First-principles data

formula; symmetry; functional; remark; bulk modulus [GPa]
Pb3Si; P-4m2; SevenNet-0 (machine-learned potential); doubtful: it relaxed to a cell whose proportions differ from the given one's by over 8%; 28